Simulation summary

Calculations on rhombohedral LaGaO3 [R-3c] (+0.75% biaxial strain in the (0001) plane) with DFT-PBEsol yield an E_strained − E_unstrained of 1.365 meV per atom and a mean in-plane stress σ_∥ (positive = tensile) of 2.735 GPa.
With PBE+U, we obtain for rhombohedral BiFeO3 [R3c] (+2% uniaxial strain along [0001]) a theoretical lowest direct bandgap of 2.342 eV.